Simulation summary

Task: estimate the HSE06 result for O vacancy in Ag2W2O7 (P-1) (site 2i at 0.17 0.51 0.7) (remark: further charges may be stable).
Answer: transition level above valence band (+2/0) 1.96 eV and transition level below conduction band (+2/0) 0.89 eV

Q: What does r²SCAN give for the (013) Ag2PdO2 surface (Immm) (top layer O, then Ag)?
A: The tensile surface stress averaged over directions is 1.2 N/m.